RPBE gives NiPb (001) (P4/nmm) an adsorption energy of H by RPBE of -0.09 eV.
RPBE gives Mn$_{11}$Pd$_{21}$ (111) (P4/mmm) an adsorption energy of H by RPBE of -0.36 eV, an adsorption energy of CO by RPBE of -1.17 eV and an adsorption energy of H less that of CO by RPBE of 0.81 eV.
RPBE gives Ti$_{2}$BN (010) (Cmcm) (slab: large) an adsorption energy of H by RPBE of 0.60 eV.
RPBE gives the (001) surface of Mn3Rh4PdAgIn3 (P21) (slab: large) an adsorption energy of H by RPBE of -0.15 eV.
RPBE gives LaAg$_{2}$Cd$_{8}$Tl (210) (I4$_{1}$/amd) (slab: large) (remark: relaxed again to a volume 9% larger than its try's) an adsorption energy of H by RPBE of 0.04 eV, an adsorption energy of CO by RPBE of -0.59 eV and an adsorption energy of H less that of CO by RPBE of 0.63 eV.
RPBE predicts that Cs$_{3}$InO$_{3}$ (100) (P2$_{1}$/c) (remark: relaxed again to an a axis 6% longer than its try's) has an adsorption energy of H by RPBE of -0.48 eV.
RPBE predicts that Pd3AuZn3In (R3m) has an adsorption energy of H by RPBE of -0.07 eV, an adsorption energy of CO by RPBE of -0.75 eV and an adsorption energy of H less that of CO by RPBE of 0.68 eV.
RPBE predicts that the (110) surface of Pd2PtAs (I-4) has an adsorption energy of H by RPBE of -0.33 eV.
RPBE predicts that the (0001) surface of Pd12Cu3Sb4 (P63/m) (slab: large) has an adsorption energy of H by RPBE of -0.26 eV, an adsorption energy of S by RPBE of -0.89 eV and an adsorption energy of H less that of S by RPBE of 0.62 eV.
RPBE predicts that the (01-18) surface of Ni2Cu3Al3 (R-3m) has an adsorption energy of H by RPBE of -0.21 eV.
RPBE predicts that L12 Pt$_{3}$Al (111) has an adsorption energy of H by RPBE of -0.51 eV, an adsorption energy of OH by RPBE of 0.12 eV and an adsorption energy of H less that of OH by RPBE of -0.63 eV.
RPBE gives the (100) surface of Re8OsSiAs20 (C2/m) an adsorption energy of H by RPBE of 0.11 eV.
RPBE predicts that Hf$_{6}$TiN$_{8}$ (100) (Fm$\bar{3}$m) has an adsorption energy of H by RPBE of -0.06 eV.
RPBE gives TiNi$_{2}$Pt$_{10}$Zn$_{3}$ (101) (P4/mmm) an adsorption energy of H by RPBE of -0.51 eV, an adsorption energy of OH by RPBE of -0.72 eV and an adsorption energy of H less that of OH by RPBE of 0.21 eV.
RPBE gives YAuGe (10$\bar{1}$2) (P6$_{3}$mc) an adsorption energy of H by RPBE of -0.43 eV, an adsorption energy of CH3 by RPBE of 0.47 eV and an adsorption energy of H less that of CH3 by RPBE of -0.90 eV.
RPBE predicts that the (0001) surface of Mn3SnGe2 (P6/mmm) has an adsorption energy of H by RPBE of -0.68 eV, an adsorption energy of Cl by RPBE of -1.07 eV and an adsorption energy of H less that of Cl by RPBE of 0.40 eV.
RPBE predicts that Ta$_{2}$Se (001) (P4/nmm) has an adsorption energy of H by RPBE of 0.38 eV, an adsorption energy of Cl by RPBE of -0.05 eV and an adsorption energy of H less that of Cl by RPBE of 0.43 eV.
RPBE predicts that L12 Pt$_{3}$Sn (111) (slab: large) has an adsorption energy of H by RPBE of -0.51 eV, an adsorption energy of CO by RPBE of -1.50 eV and an adsorption energy of H less that of CO by RPBE of 0.99 eV.
RPBE predicts that PdCuAl$_{2}$ (110) (Fm$\bar{3}$m) has an adsorption energy of H by RPBE of 0.23 eV, an adsorption energy of CO by RPBE of -0.26 eV and an adsorption energy of H less that of CO by RPBE of 0.49 eV.
RPBE gives CsPd$_{14}$AgBS$_{2}$ (0001) (P3) an adsorption energy of H by RPBE of -0.02 eV.
RPBE gives NaNi$_{2}$Ge$_{2}$ (103) (I4/mmm) (remark: relaxed again to a volume 9% larger than its try's) an adsorption energy of H by RPBE of 0.11 eV, an adsorption energy of OH by RPBE of -0.28 eV and an adsorption energy of H less that of OH by RPBE of 0.38 eV.
RPBE gives Cs$_{4}$Hg$_{2}$Br$_{3}$ (110) (P4/mmm) (remark: relaxed again to an a axis 10% longer than its try's) an adsorption energy of H by RPBE of 0.45 eV.
RPBE predicts that Re$_{3}$As$_{7}$ (211) (Im$\bar{3}$m) has an adsorption energy of H by RPBE of -0.23 eV.
RPBE predicts that the (111) surface plane of CoTe$_{2}$ (cobalt ditelluride) (Pbcn) (slab: large) has an adsorption energy of H by RPBE of 0.07 eV.